Calculated properties

| formula | space group | system | functional | remark | result |
|---|---|---|---|---|---|
| aqueous cleavage of the Si-O bond of Si(OH)2-O in the ring Si(OH)2O(Si(OH)2O) (a cluster model of strained SiO2) by HF | - | 3 additional explicit water molecules, 1 M etchant, associative mechanism | r²SCAN-D4/SMD//B3LYP-D4 | this method missed its lab check | G(reactant complex) − G(separated reactants) at 25 °C 6.0 kJ mol⁻¹; ΔG‡(TS1) vs. separated reactants (Si–F formation + H transfer, 25 °C) 18.0 kJ mol⁻¹; free energy of the adduct intermediate relative to the isolated reactants at 25 °C -26.3 kJ mol⁻¹; ΔG of the product complex vs. separated reactants (25 °C) -98.0 kJ mol⁻¹ |
| interstitial Li at the 180° domain wall on (010) in polar orthorhombic (Pca21) Hf0.5Zr0.5O2 | - | Pbca-like wall with tetragonal mode reversed and polar layers in registry, layered cation order along c, q = +1, defect at (0, 0, 0.5) in the nonpolar parent cell, one defect per 53 Å² of wall, wall motion with O passing through the cation plane | LDA on r²SCAN+rVV10 geometries | not checked against measurements | energy barrier for moving the defect-free domain wall over the same wall area 0.766 eV |
| H interstitial near the amorphous HfO₂/amorphous SiO₂ interface | - | site in a-SiO₂ at 0.7 Å from interface no. 2, bound to 1 O in the +1 state and to 1 Hf in the -1 state | TASK | one site in one model; the H stays a proton, with its electrons on the stack's own atoms; its depth differs with its charge; the same calculation in HSE06 missed its lab check | U_eff (q = 0) -3.41 eV |
| Ge(001)-(2×1) with all other surface sites capped by H | - | reaction SiH2Cl* + H* → SiH2* + HCl(g) (elimination from an adsorbed fragment; the group's Cl leaves with the other site's H) at neighbouring atoms of two dimers in one row (Ge-SiH2Cl and Ge-H), surface supercell of 2.56 nm² | transition-state theory on HSE06-D3(BJ)//r²SCAN+rVV10 | not checked against measurements; the products lie above the transition state | log10 k_IS→TS (k in s⁻¹, IS = start of the path) at 300 °C -9.3; log10 k_IS→TS (k in s⁻¹, IS = start of the path) at 400 °C -5.9; log10 k_IS→TS (k in s⁻¹, IS = start of the path) at 500 °C -3.4 |
| gaseous MoCl4(NCMe)⁻ | - | quartet, anion of: (acetonitrile)tetrachloromolybdenum | PBE0-D3(BJ)//ωB97X-D3(BJ) | the doublet is spin-contaminated, so the true gap may differ much | ΔE_el(quartet → doublet) 0.50 eV |
| ScNi₂Si₂ | I4/mmm | - | RPBE | not checked against measurements | ħ²ω_p² (Drude, E ∥ a) 17.7 eV²; squared Drude plasma frequency (ħω_p)² along c 35.9 eV² |
| isolated slab with 6 metal-atom layers built from bulk ferroelectric Pca21 HfO₂ in the (001) orientation | - | polar axis c, 1×2 cell, with 2 × (OH⁻ added on the positive face and H⁺ added on the negative face), doped with 1 Al for Hf and 1 interstitial H per 52 Å² cell, dopants in the outermost cation layer at the polarization's negative face | r²SCAN+rVV10 | not checked against measurements | solution energy (corundum and H₂O consumed, monoclinic HfO₂ formed) -1.045 eV per Al |
| LuSi | Cmcm | Vac(Lu) defect | RPBE | the same calculation in r2SCAN missed its lab check on diffusion in compounds | migration barrier along the a axis 2.10 eV; total activation enthalpy of diffusion along [100], ΔH_f + ΔH_m, at stoichiometry and 300 °C 3.95 eV; E_m along b 2.72 eV; total diffusion barrier along the b axis including defect formation, at stoichiometry and 300 °C 4.57 eV; migration barrier along c 2.10 eV; activation energy for diffusion along c (formation + migration), stoichiometric crystal at 300 °C 3.95 eV |
| gas-phase dissociative electron attachment e⁻ + Mo(PhEt)(CO) → Mo(CO)⁻ + PhEt | - | PhEt: ethylbenzene | PBE0-D3(BJ)//ωB97X-D3(BJ) | not checked against measurements; the double hybrid and the other functionals disagree; a ground state's spin is unsure | reaction threshold energy from thermochemistry at 0 K 1.90 eV |
| tetragonal (P42/nmc) Hf₀.₅Zr₀.₅O₂:Al with Al at a cation-site fraction of 6.25% and compensating V_O at an O-site fraction of 1.56% | - | ε_xx = ε_yy = -1% referred to the polar phase's (111) plane, this phase's own lowest-energy orientation, one SQS realization, Hf₁₅Zr₁₅Al₂O₆₃ | PBEsol | not checked against measurements; the tetragonal cell is distorted, and is tetragonal only on average | orientationally averaged ε_∞ 5.21 |
| AlMe2Cl adsorbed on bare diamond(100), with symmetric dimers (2×1) | - | molecular adsorption, coverage 0.99 nm⁻² | r²SCAN+rVV10 | partly dissociated, with a bond stretched by over 18%; at best metastable, as a reacted form is lower in r2SCAN+rVV10 | net Bader charge of the adsorbate 0.47 e; vacuum energy level shift on adsorption -0.19 eV; absolute value of the Hirshfeld magnetic moment on the adsorbate 0.01 μ_B |
| the reaction IrF2* + H* → IrF* + HF* on Ir(211) | - | - | optB88-vdW//rev-vdW-DF2 | this method puts whole depositions too far uphill | energy change of the surface reaction, each species adsorbed on its own 0.05 eV |
| HCN_ads on ruthenium (0001) | - | - | detailed balance with unit sticking on rev-vdW-DF2 | this method missed its lab check on binding energies | log10(k_d/s⁻¹) for desorption at 200 °C -4.6; log10(k_d/s⁻¹) for desorption at 300 °C -0.9; log10(k_d/s⁻¹) for desorption at 400 °C 1.7 |
| gas-phase dissociation Sb(iPr)Cl2⁺ → SbCl2 + iPr⁺ | - | - | ωB97M-V//ωB97X-D3(BJ) | not checked against measurements | reaction energy for dissociation at 0 K 0.79 eV |
| amorphous InGaZnO₄ quenched at 270 K/ps | - | Ga atom (bonded to 4 O; 2.76 Å from the defect) at interstitial H (charge -1; as H on metal; nearest metals Zn at 1.6 Å, Zn at 2.0 Å, In at 2.7 Å, Ga at 2.8 Å and Zn at 3.1 Å) | r2SCAN | not checked against measurements; a learned potential made the glass; usually not the lowest form at this charge; includes a lasting rearrangement of the glass; without the cell's charged background, about 0.2 eV higher per unit of positive charge; with the core hole its sign may differ | Ga 1s binding energy shift without final-state effects, relative to the Ga average in the defect-free film -0.54 eV; Ga 1s BE shift (initial state only, same atom, defective minus pristine) -0.06 eV |
| gaseous Mo(C2H4)(CO)4⁻ | - | doublet, anion of: tetracarbonyl(ethylene)molybdenum | ωB97X-D3(BJ) | - | E_ZPE 2.331 eV |
| a-HfO₂ with an OH site density of 6.7 sites/nm² | - | reaction [C4H9S]* + HfCp2Me2 → Me* + [C4H9S]Hf(C5H5)2Me (HfCp2Me2 = bis(cyclopentadienyl)dimethylhafnium) at a full inhibitor layer of butanethiol (bound by BuSH + OH* → C4H9S* + H2O; 3.3 per nm²), less one molecule per cell,, supercell area of 1.19 nm² | ωB97M-V//r²SCAN+rVV10 | not checked against measurements; an unconfirmed saddle; one patch of a glass that a learned potential made | E_TS − E(separated reactants) 0.17 eV; energy barrier with respect to the adsorbed state 1.11 eV |
| gaseous MoOBr3⁻ | - | triplet, anion of: tribromooxomolybdenum | r²SCAN-D4//ωB97X-D3(BJ) | the singlet is spin-contaminated, so the true gap is probably about twice this | E(singlet) − E(triplet) 0.22 eV |
| CH₂C(O)CC(C)O(ads) → CH₂C(C)O(ads) + CCO(ads) on Mo(110) | - | - | harmonic transition-state theory on r²SCAN+rVV10//rev-vdW-DF2 | the same calculation in rev-vdW-DF2 missed its lab check on barriers | log10 of the forward rate coefficient in s⁻¹ at 200 °C 5.0; log10 of the forward rate coefficient in s⁻¹ at 300 °C 6.5; log10 of the forward rate coefficient in s⁻¹ at 400 °C 7.6; log10 of the reverse rate constant in s⁻¹ at 300 °C, per site at unit coverages 2.6 |
| 4H-SiC | - | (As(Si) + Oᵢ) complex, 4H polytype, charge 0, spin 1/2, on the quasi-cubic site of Si, about C1 symmetry, nucleus: O with 1 C at 1.38 Å and 2 Si at 1.63 to 2.06 Å, part of the defect, 1.63 Å from the atom with the most spin | DD-PBE0 on HSE06 geometries | this charge is never the stable one; probably depends on the cell's size | Fermi contact hyperfine coupling a_iso of ¹⁷O -40.4 MHz; electron–nuclear dipolar coupling constant T for ¹⁷O (A∥ = A_iso + 2T) -0.40 MHz; electric quadrupole interaction constant eQV_zz/h of O-17 -9.02 MHz; Voronoi spin population of the atom 0.010 electrons |
| rutile TiO₂ with 1 O replaced by N and 1 interstitial hydrogen in a supercell of 8 formula units | - | lowest-energy config. found, stress = 0, SG Cm, ideal rutile axes, a ≤ b | LDA | the same calculation in r2SCAN+rVV10 missed its lab check; undoped rutile TiO2 comes out much too soft | frequency of the soft mode polarized along a 63 1/cm; b-axis soft-mode frequency 63 1/cm; soft-mode frequency along the c axis 102 1/cm; fraction of the a-axis ionic permittivity due to the soft mode 0.32; fractional soft-mode contribution to ε_ion along b 0.14; Δε_soft/ε_ion along c 0.23 |
| the reaction CCCH2CHO* → CH2CHO* + C2* on W(110) | - | - | r²SCAN+rVV10//rev-vdW-DF2 | the same calculation in rev-vdW-DF2 missed its lab check | activation energy from the adsorbed reactant 0.65 eV |
| diamond cubic Si | - | Mnᵢ defect, charge 0, spin 3/2, about C3v symmetry, nucleus: Si with 4 Si at 2.32 to 2.35 Å, 4.8 Å from the atom with the most spin | PBEsol on HSE06 geometries | - | Voronoi spin population of the atom 0.023 electrons |
| gaseous Ga(OiPr) | - | name: isopropoxogallium | ωB97M-V//ωB97X-D3(BJ) | - | proportion of O 2p character in the vertically ionised molecular orbital 43 %; proportion of Ga 4s character in the vertically ionised molecular orbital 28 %; proportion of Ga 4p character in the vertically ionised molecular orbital 12 %; proportion of C 2p character in the vertically ionised molecular orbital 7 %; proportion of H 1s character in the vertically ionised molecular orbital 7 %; RMS radius of the vertically ionized orbital 1.9 Å |